Simulation summary

Calculations on the etch step (*N)2(*NH)Si(CF3) + HF(g) + H2O(g) → (*N)2SiF(CF3) + *NH2 + H2O(g) (HF breaking the Si-N back bond (to *NH), with H2O as the proton's relay) on (0001) face of beta-Si3N4 carrying 6.0 NH2 and 6.0 NH groups per square nanometer (computational cell spanning 1.50 nm² in the surface plane) with r²SCAN+rVV10 (remark: the path runs on past a lower adduct) yield a zero-point correction to the reaction energy (from the separated reactants to the separated products) of 0.11 eV. Calculations on an unbroken Si-N bond near the Si3N4-on-Si(001) interface (0.5 Å into the Si from interface 1, total charge 0, reaction: among the atoms of Si-N + HF, a step that breaks F-H and forms Si-F and N-H) with r²SCAN (remark: one path at one site in one model; not checked against measurements) yield a reaction energy (final less initial state) of -0.14 eV. With LAK with a full core hole on r²SCAN geometries, we obtain for an O atom (neighbours Zn at 1.88 Å (which has 4 O), Zn at 1.94 Å (4 O), Zn at 2.02 Å (4 O), In at 2.15 Å (6 O)) in amorphous In-Zn-O with In:Zn = 1:5 (undefected host, quenched structure no. 4, broadening width 1 eV, energies corrected to reproduce the experimental peak in ZnO) (remark: not checked against measurements; a learned potential made the glass) a peak cross-section of the O K-edge absorption (1st of 2 peaks) of 0.87 Mb and a peak cross-section of the O K-edge absorption (2nd of 2 peaks) of 1.15 Mb. Calculations on In2O3 (Ia-3) with I on 1.04% of the O sites (4.8×10²⁰ cm⁻³) (periodic array of neutral dopants, at the undoped r2SCAN lattice, no spin-orbit coupling) with TASK on r²SCAN geometries (remark: not checked against measurements) yield a calculated band gap of the undoped host of 2.666 eV. With HISS, we obtain for an O-vacancy–N complex near the interface of non-crystalline Al2O3 on SnO(001) (in the amorphous Al2O3, 1.1 Å away from interface 1) (remark: one site in one model; not checked against measurements) a binding energy (positive if bound) relative to a free N atom (Fermi level at the VBM of SnO) of 6.06 eV, a binding energy (positive if bound) relative to a free N atom (Fermi level at mid-gap of SnO) of 6.26 eV and a binding energy (positive if bound) relative to a free N atom (Fermi level at the CBM of SnO) of 6.46 eV. Calculations on Mg in place of Ga at the 180° domain wall on (11-20) in wurtzite GaN (the armchair inversion boundary, charge -1, one defect per 114 Å² of wall, wall moving held flat) with r²SCAN+rVV10 (remark: not checked against measurements) yield a barrier for the same area of wall without the defect of 2.263 eV. Calculations on the oxidation of the Si–Ge bond in the SiGe cluster model Si(GeH3)(OH)2-GeH3 by HO2⁻ in water (extra explicit H2O: 6, etchant: 1 mol/L, reaction type: multistep oxidation) with r²SCAN-D4/SMD//B3LYP-D4 (remark: this method missed its lab check; the change with temperature is unreliable; ωB97M-V's barriers for Ge and SiGe are far above those from measured etch rates) yield a log10 of the Eyring rate per bond in s⁻¹ (80 °C, 1 mol/L of etchant) of 6.7. Calculations on Ge(110), with one H on each top Ge atom, after replacing 6.6 H per nm² by Cl (1.36 nm² cell) with r²SCAN+rVV10 (remark: from a provisional projection) yield a mean ICOHP of the intact back bonds to Ge before the modification (surface Ge bonded to 1 Cl of the added atoms) of -5.32 eV and a mean ICOHP of the intact back bonds to Ge after the modification (surface Ge bonded to 1 Cl of the added atoms) of -5.33 eV. With r²SCAN on HSE06 geometries, we obtain for the Cd_Ga defect in β-Ga2O3 (charge +1, spin 1, on the Ga site with 6 O at a mean 2.00 Å, about Cs symmetry, nucleus: O with 2 Ga at 1.88 to 2.01 Å and 1 Cd at 2.17 Å, with the most spin, mean of 2 alike) a quadrupole coupling eQVzz/h of ¹⁷O of -6.69 MHz and a net spin on the atom (in its Voronoi cell) of 0.392 electrons. Calculations on SnO2 (P42/mnm) with Se on 3.12% of the O sites (1.7×10²¹ cm⁻³) (periodic array of neutral dopants, at the undoped r2SCAN lattice, site symmetry m, no spin-orbit coupling) with TASK on r²SCAN geometries (remark: not checked against measurements; another form is close in energy, and other methods may prefer it) yield a calculated mean energy of the Se p level in the gap (above the valence band edge) of 0.82 eV, a calculated bottom of the Se p level in the gap (above the valence band edge) of 0.78 eV, a calculated top of the Se p level in the gap (above the valence band edge) of 0.85 eV, a filling of the Se p level in the gap of 100 % and a share on Se of the Se p level in the gap of 46 %. Calculations on N on O's site next to Sc on Zr's site in monoclinic ZrO2 [P21/c] (charge +1, spin 1/2, on the O site with 3 Zr at a mean 2.09 Å, about C1 symmetry, nucleus: Zr with 7 O at 2.08 to 2.28 Å, 3.14 Å from the atom with the most spin) with HSE06 (remark: the isotropic part is numerically unsure by about 3 MHz; the isotropic part lacks core polarization) yield a principal ⁹¹Zr hyperfine value (smallest in size) of -11.3 MHz, a principal ⁹¹Zr hyperfine value (middle in size) of -11.3 MHz and a principal ⁹¹Zr hyperfine value (largest in size) of -16.7 MHz. With PBEsol (partly with r²SCAN force constants) + T-matrix and Boltzmann transport, we obtain for the Co_Ga defect in cubic GaSb (charge state -1, 3 unpaired electrons, free-carrier scattering neglected, defect concentration 1 × 10²⁰ cm⁻³) (remark: the same calculation in r2SCAN missed its lab check on dopants that give free carriers; the defect's scattering is probably a little low; leaves out scattering by the defect's spin or reorientation; the host's gap nearly or wholly closes in this functional) a reduction of the lattice thermal conductivity at 300 K of 20 % and an added thermal resistivity at 300 K of 8.6 m K/kW. Calculations on WSi2(s) formation via WF6(g) + 7/4 Si2H6(g) → WSi2(s) + 3/2 SiF4(g) + 21/4 H2(g) with CCSD(T) with measured sublimation enthalpies and rev-vdW-DF2's formation energy of the solid yield a reaction enthalpy at 298 K of -8.29 eV. Calculations on V_Sc-mediated Zr_Sc diffusion in C-type Sc2O3 (path: the lowest for long-range travel, charge -2) with r²SCAN (remark: a rival form or path lies close; not checked against measurements) yield a migration volume (positive if pressure raises the barrier) of -4.4 Å³, a slope of the migration barrier with tensile biaxial strain in the (001) plane (minimum over orientations) of -95 meV/%, a slope of the migration barrier with tensile biaxial strain in the (001) plane (maximum over orientations) of 183 meV/%, a slope of the migration barrier with tensile strain under uniaxial stress along [110] (minimum over orientations) of -86 meV/% and a slope of the migration barrier with tensile strain under uniaxial stress along [110] (maximum over orientations) of 142 meV/%. With rev-vdW-DF2, we obtain for F absorbed interstitially just under the (111) surface of Mo (weakest-bound F at 5.8 atoms/nm² (3/cell), most stable subsurface site at depth ≤ 2.15 Å, others still adsorbed) a vibrational frequency of F in the fixed host (lowest of three modes) of 162 cm⁻¹, a vibrational frequency of F in the fixed host (middle of three modes) of 346 cm⁻¹ and a vibrational frequency of F in the fixed host (highest of three modes) of 525 cm⁻¹. Calculations on the Os_Hf defect in monoclinic HfO2 (charge +3, spin 1/2, about C1 symmetry, nucleus: O with 1 Os at 1.94 Å and 3 Hf at 2.27 to 2.43 Å, 1.94 Å from the atom with the most spin) with PBEsol on HSE06 geometries yield an isotropic ¹⁷O hyperfine coupling a of -2.89 MHz, an axial ¹⁷O hyperfine coupling b (A∥ = a + 2b) of -15.0 MHz, a quadrupole coupling eQVzz/h of ¹⁷O of -5.75 MHz and a net spin on the atom (in its Voronoi cell) of 0.090 electrons. Calculations on the Ir_Ga defect in α-GaN (charge 0, spin 1, about Cs symmetry, nucleus: Ga with 4 N at 1.94 to 1.96 Å, 3.22 Å from the atom with the most spin, mean of 2 alike) with HSE06 (remark: the isotropic part lacks core polarization) yield an isotropic ⁶⁹Ga hyperfine coupling a of 28.5 MHz and an axial ⁶⁹Ga hyperfine coupling b (A∥ = a + 2b) of 1.73 MHz. Calculations on an O atom (bonded to 2 In and 1 Ga; 2.63 Å from the defect) at an O vacancy with one H 3.4 Å away (charge -1; as H on metal; the missing O was bonded to 2 In, 1 Ga and 1 Zn; the metals nearest to the vacant site are In at 1.5 Å, In at 1.8 Å, In at 2.6 Å, In at 2.8 Å and Ga at 3.4 Å) in amorphous 2:3:1 indium-gallium-zinc oxide with r²SCAN (remark: not checked against measurements; a learned potential made the glass; metals trap two of the electrons, and in HSE06 such forms are almost never as stable as charge +1; without the cell's charged background, about 0.2 eV higher per unit of positive charge; with the core hole its sign may differ) yield an initial-state O 1s binding-energy shift (relative to its element's mean in the defect-free film) of 0.08 eV and an initial-state O 1s binding-energy shift (relative to the same atom without the defect) of 0.31 eV. With HSE06, we obtain for Sc on Si's site in 3C-SiC [F-43m] (3C polytype, charge 0, spin 1/2, about C3v symmetry, nucleus: Sc with 4 C at 2.10 to 2.17 Å, part of the defect, 2.17 Å from the atom with the most spin) a net spin on the atom (in its Voronoi cell) of 0.109 electrons, a net s spin on the atom (in its PAW sphere) of 0.004 electrons, a net p spin on the atom (in its PAW sphere) of 0.030 electrons and a net d spin on the atom (in its PAW sphere) of 0.107 electrons. Calculations on the reaction H* → H(g) (desorption of a radical) at a surface As adatom on otherwise clean InAs(111)B-2×2 (adjacent to a bare arsenic site, in-plane cell area 1.92 nm²) with r²SCAN+rVV10 (remark: not checked against measurements; includes a rearrangement of the surface; the surface rearranged as it relaxed) yield a desorption energy of 1.37 eV. Calculations on a surface Ga atom (bonded to 3 O, and to N of the adsorbate; 0.9 Å below the adsorbate-free surface's top heavy atom) beside the adsorbed product of the step O-H* + O-W(NtBu)2(NMe2)* → (O)2W(NtBu)2* + HNMe2 (earlier: W(NtBu)2(NMe2)2 binds at O-H and loses NMe2 as HNMe2) on amorphous InGaZnO4 surface at a coverage of 6.9 OH per nm² (adsorbed at an areal density of 0.86/nm²) with PBEsol ΔSCF on r²SCAN+rVV10 geometries (remark: its lab check passed, but had no case like this; one small patch, and a learned potential made the glass; the surface is metastable, as it has a lower form; the product may have lower forms) yield a core-level Ga 2p3/2 binding-energy shift (relative to the substrate's own line) of 0.47 eV. With LC-ωPBE-D3(BJ)/SMD//B3LYP-D4, we obtain for Si–H bond oxidation in SiF3-H by aqueous ClO⁻ (extra explicit H2O: 3, etchant: 1 mol/L, reaction type: multistep oxidation) (remark: this method missed its lab check) a Gibbs energy of the first intermediate relative to the separated reactants (adduct, 25 °C) of -21.3 kJ/mol, a Gibbs energy of the second transition state relative to the separated reactants (Si-O forms, 25 °C) of -5.7 kJ/mol, a Gibbs energy of the second intermediate relative to the separated reactants (adduct, 25 °C) of -11.3 kJ/mol, a Gibbs energy of the third transition state relative to the separated reactants (H-O forms, Si-H breaks and O-Cl breaks, 25 °C) of 62.0 kJ/mol and a Gibbs energy of the product complex relative to the separated reactants (25 °C) of -417.2 kJ/mol. With r²SCAN, we obtain for interstitial B at the coincidence interface of tetragonal MoSi2(110) with TiN(001) (most stable interstitial site, 1.06 nm² per solute atom, 6:12 coincidence of surface unit cells, 1.7° in-plane rotation, strain in TiN of 2.7% and -3.8%) (remark: not checked against measurements; an idealized interface, with no sites tried inside the TiN) a segregation energy from an interstitial site in bulk MoSi2 (negative if bound) of -2.63 eV. With r²SCAN+rVV10, we obtain for (Ba, W) co-doped monoclinic HfO2 (P21/c) with 3.12% Ba and 3.12% W on the cation sites (fully relaxed, single Hf30BaWO64 SQS) a mean Bader charge of Ba of 1.53 e, a mean Bader charge of Hf of 2.72 e, a mean Bader charge of W of 3.13 e and a mean Bader charge of O of -1.35 e.